Simulation summary

rhombohedral Ag3KH2N2 in R3m; PBE; volumetric mass density 5.293 g/cm3; average nearest-neighbor distance ⟨dNN⟩ 1.654 Å; cell parameter a 4.483 Å; cell length c 21.23 Å; mean nearest-neighbour (NN) separation for potassium 2.241 Å; mean nearest-neighbour (NN) separation for silver 2.289 Å